{"compound": "the reaction Si2Cl6* → 2 SiCl3* on Si-terminated tetragonal MoSi2(112) precovered with 4.8 Br per nm²", "system": "1.24 nm² cell", "method": "RPBE//rev-vdW-DF2", "remark": "the surface itself rearranges; the layer rearranges into a higher form than its reference, and a lower one may exist; the barrier may be too low, as DFT didn't follow the whole path; DFT didn't follow the whole path; the reactant is unbound in this method, so this means little", "activation barrier from the adsorbed reactant [eV]": 4.75}
{"compound": "the reaction SiH4* → SiH3* + H* on Co/Si-terminated CoSi(100) precovered with 3.4 CO per nm²", "system": "1.17 nm² cell", "method": "rev-vdW-DF2", "Si-H distance in the transition state (breaking bond) [Å]": 2.50, "magnitude of the transition state's imaginary frequency (rigid slab) [cm-1]": 389, "net Bader charge on the adsorbate in the transition state [e]": -0.20, "zero-point correction to the forward barrier [eV]": -0.08}
{"compound": "entrance-channel complex of the gas-phase WO₂(CH₃O)Cl + CH₃OH → WO₂(CH₃O)₂ + HCl protolysis", "system": "singlet spin state", "method": "PW6B95-D3(BJ)//ωB97X-D3(BJ)", "remark": "not checked against measurements", "enthalpy at 298 K relative to the separated reactants [kJ/mol]": -49.6}
{"compound": "bare Rh(111)", "system": "ordered monolayer of the phosphonic acid C18H39O3P (R-PO(OH)2 → RPO3* + H2, R = octadecyl)", "method": "BEEF-vdW on rev-vdW-DF2 geometries", "remark": "not checked against measurements; a small difference, which magnifies errors", "reaction energy per added molecule (on going from 3.22 to 4.02 per nm², negative if favourable) [eV]": -1.9, "reaction energy per added molecule (on going from 4.02 to 4.60 per nm², negative if favourable) [eV]": 1.4}
{"compound": "substitutional In on an Hf site near the amorphous HfO₂/amorphous InGaZn₄O₇ interface", "system": "d = 1.1 Å from interface 2 into a-HfO₂, local coordination 6 × O", "method": "TASK", "remark": "one site in one model; involves a charge at which the stack's own anions bond to each other; not converged with the cell's size; the same calculation in HSE06 missed its lab check", "transition level above valence band of amorphous InGaZn4O7 (+1/-1) [eV]": 0.50}
{"compound": "TiN(100) clean surface", "system": "reaction SiMe3(NHSiMe3) → SiMe3* + NHSiMe3* (dissociative adsorption), 1.16 nm² simulation cell", "method": "rev-vdW-DF2//r²SCAN+rVV10", "remark": "not checked against measurements; its electronic state is in doubt", "adsorption energy before reaction (negative if bound) [eV]": -0.77, "reaction energy (from the separated reactants to the product) [eV]": -0.28, "reaction energy (from the separated reactants to the product, at the best site found) [eV]": -0.68}
{"compound": "saddle-point configuration for an inward B hop at the Mo(100) surface", "system": "1.3 B atoms per nm², between the lowest-energy site up to 2.15 Å below the surface and the lowest-energy site 2.15–4.3 Å below it", "method": "rev-vdW-DF2", "vibrational frequency of B in the fixed host (lower of two modes across the path) [cm⁻¹]": 537, "vibrational frequency of B in the fixed host (higher of two modes across the path) [cm⁻¹]": 647}
{"compound": "ferroelectric orthorhombic hafnium oxide", "system": "O–O complex (Oᵢ–Oᵢ), charge -1, spin 1/2, about C1 symmetry, nucleus: O with 3 Hf at 2.04 to 2.17 Å, 2.51 Å from the atom with the most spin", "method": "DD-PBE0 on HSE06 geometries", "remark": "this charge is never the stable one; the electron may be partly the host's own", "isotropic ¹⁷O hyperfine coupling a [MHz]": -6.50, "axial ¹⁷O hyperfine coupling b (A∥ = a + 2b) [MHz]": -5.79, "quadrupole coupling eQVzz/h of ¹⁷O [MHz]": 1.83, "net spin on the atom (in its Voronoi cell) [electrons]": 0.032}
{"compound": "orthorhombic HfO2(100) on amorphous SiO2", "system": "O atom (bonded to 1 H at 0.96 Å, 1 Si at 1.67 Å and 1 Hf at 2.30 Å; bonded to the added H; 0.9 Å into the amorphous SiO2 from the interface) at interstitial H (charge +1; 1.4 Å into the amorphous SiO2 from the interface) in a stack", "method": "r²SCAN ΔSCF on HSE06 geometries", "remark": "atoms' shifts narrowly missed their lab check; one small model of the interface; includes this model's interface dipole", "core-level O 1s binding-energy shift (relative to the mean line inside the orthorhombic HfO2 without the defect) [eV]": 3.04}
{"compound": "Ga on In's site beside a vacancy of Se in free-standing monolayer InSe", "method": "r²SCAN+rVV10 + spin-orbit coupling", "remark": "such values missed their lab check", "transition level above valence band (+2/+1) [eV]": -0.20, "transition level below conduction band (+2/+1) [eV]": 2.24, "transition level relative to the vacuum level (+2/+1) [eV]": -6.44, "transition level above valence band (+1/0) [eV]": 0.23, "transition level below conduction band (+1/0) [eV]": 1.82, "transition level relative to the vacuum level (+1/0) [eV]": -6.01}
{"compound": "CH₂CHCCH adsorbed on the Al-terminated NiAl(100) surface", "method": "optB88-vdW//rev-vdW-DF2", "remark": "the same calculation in rev-vdW-DF2 missed its lab check", "adsorption energy (negative if bound) [eV]": -3.85, "formation energy (against CH4(g) and H2(g)) [eV]": 2.95}
{"compound": "metal-insulator-metal stack (monoclinic HfO₂(001), Ti₃AlC(001) electrodes)", "system": "added C atom (bonded to 2 Al at 2.04 to 2.05 Å, 3 Ti at 2.16 to 2.33 Å and 1 Hf at 2.60 Å; 0.5 Å outside the electrode's outer plane) at interstitial C (0.5 Å outside the electrode's outer plane) in a stack", "method": "LAK ΔSCF on r²SCAN geometries", "remark": "atoms' shifts narrowly missed their lab check; one small model of the interface; the stack's own moments are left out", "core-level C 1s binding energy (from the Fermi level, calibrated to one measured line) [eV]": 282.52, "core-level C 1s binding-energy shift (relative to the mean line inside the electrode without the defect) [eV]": 0.52}